DFT results

r2SCAN meta-GGA gives Mn6Fe in #12 a net magnetization of 0.00 μB/atom.